{"compound": "amorphous InGaZnO4 (cooled at 270 K/ps)", "system": "Ga atom (bonded to 4 O at 1.82 to 1.90 Å), defect-free, quenched sample 8", "method": "HSE06 on r²SCAN geometries", "remark": "such values missed their lab check; a learned potential made the glass", "⁷¹Ga QCC (C_Q) [MHz]": -18.2}
{"compound": "amorphous Ga2O3", "system": "Ga atom (bonded to 5 O at 1.90 to 2.01 Å), defect-free, quenched sample 3", "method": "HSE06 on r²SCAN geometries", "remark": "such values missed their lab check; a learned potential made the glass; the sign means little, as η is near 1", "⁷¹Ga QCC (C_Q) [MHz]": -16.1}